DFT results

Compound & Symmetry & Theory & Electronic density of states at the Fermi level N(E$_{F}$) [per eV per atom] \\
\hline
Au$_{5}$Cr & No. 8 & r2SCAN & 0.32 \\
Rh2HfIn & I4/mmm & r2SCAN & 0.28 \\
SnRh$_{8}$ & No. 139 & r2SCAN & 1.29 \\
triiron aluminide (Fe$_{3}$Al) & No. 139 & r2SCAN & 0.51 \\
InPt$_{3}$Sc$_{2}$ & No. 164 & r2SCAN & 0.46 \\
Tb12Os5C15 & P-62m & r2SCAN & 0.52 \\
SnAu$_{6}$Mn & No. 123 & r2SCAN & 0.36 \\
EuAuIn & Pnma & r2SCAN & 0.60 \\
Co$_{8}$HfY$_{3}$ & No. 160 & r2SCAN & 0.73 \\
In$_{4}$Ni$_{2}$LaCa & No. 38 & r2SCAN & 0.52 \\
plutonium monoselenide (PuSe) & No. 166 & r2SCAN & 0.70 \\
AlGaZn$_{2}$Ba & No. 107 & r2SCAN & 0.43 \\